Simulation summary

[r2SCAN] trigonal Na2O6SnTe [P-31c, No. 163]: modulus of rigidity (G) = 21.4 GPa, Young's modulus E = 58.3 GPa, negative ratio of transverse to axial strain = 0.36, theoretical density = 4.88 g/cm^3, inverse volume compressibility = 60.7 GPa, A^U = 5.8
[r2SCAN] Sr2PdPtGa4 [Amm2]: modulus of rigidity (G) = 27.0 GPa, Young's modulus E = 70.5 GPa, negative ratio of transverse to axial strain = 0.31, theoretical density = 7.21 g/cm^3, inverse volume compressibility = 57.7 GPa, A^U = 0.98